SnS2 [Fd-3m] by HSE06+D3(BJ) (remark: doubtful: it includes the strain energy of another functional's geometry) → energy difference ΔE with respect to the octahedral 1T phase 2.73 meV/atom